TASK on r2SCAN+rVV10 geometries run on 2H-MoSe2 (P63/mmc) with O on 6.25% of the Se sites (2.0×10²¹ cm⁻³), bulk layered crystal, periodic array of neutral dopants, at the undoped r2SCAN+rVV10 lattice, no spin-orbit coupling (remark: not checked against measurements) finished: theoretical host bandgap before doping = 1.223 eV
TASK on r2SCAN+rVV10 geometries run on 2H-WSe₂ (space group P63/mmc) with Ge replacing 2.08% of the Se atoms (6.7×10²⁰ cm⁻³), periodically doped bulk layered solid, neutral dopants, cell held at the pristine r2SCAN+rVV10 size and shape, no spin-orbit interaction (remark: not checked against measurements) finished: theoretical host bandgap before doping = 1.395 eV, theoretical E_g between filled and empty bands (doped supercell, sampled k-points) = 0.556 eV
LAK on r2SCAN geometries run on heavily gallium-doped InP (F-43m, 1.2×10²¹ dopant atoms/cm³ on 6.25% of the indium sites), non-SOC calculation, ordered array of charge-neutral dopants, undoped r2SCAN+rVV10 cell parameters (remark: not checked against measurements) finished: theoretical host bandgap before doping = 1.605 eV, theoretical E_g between filled and empty bands (doped supercell, sampled k-points) = 1.558 eV
DFT-r2SCAN run on AlSb (space group F-43m) doped with 2.7×10²⁰ cm⁻³ Sn occupying 1.56% of the Al sublattice, non-SOC calculation, ordered array of charge-neutral dopants, undoped r2SCAN+rVV10 cell parameters (remark: not checked against measurements) finished: theoretical host bandgap before doping = 1.469 eV
HSE06 on r2SCAN geometries run on P63mc GaN containing 1.2×10²¹ cm⁻³ of Ca_Ga substitutional defects (2.78% of Ga sites), periodically repeated neutral dopants, lattice constants fixed at the undoped r2SCAN values, no SOC (remark: not checked against measurements) finished: theoretical host bandgap before doping = 3.199 eV
HSE06 on r2SCAN geometries run on Si:Mg (Fd-3m, 3.12 at.% substitutional, N_Mg = 1.5×10²¹ cm⁻³), periodically repeated neutral dopants, lattice constants fixed at the undoped r2SCAN values, no SOC (remark: not checked against measurements) finished: theoretical host bandgap before doping = 1.142 eV
DFT-r2SCAN run on heavily tin-doped InP (F-43m, 1.2×10²¹ dopant atoms/cm³ on 6.25% of the phosphorus sites), non-SOC calculation, ordered array of charge-neutral dopants, undoped r2SCAN+rVV10 cell parameters (remark: not checked against measurements) finished: theoretical host bandgap before doping = 1.076 eV
LAK on r2SCAN geometries run on heavily aluminum-doped InP (F-43m, 1.2×10²¹ dopant atoms/cm³ on 6.25% of the indium sites), non-SOC calculation, ordered array of charge-neutral dopants, undoped r2SCAN+rVV10 cell parameters (remark: not checked against measurements) finished: theoretical host bandgap before doping = 1.598 eV, theoretical E_g between filled and empty bands (doped supercell, sampled k-points) = 1.650 eV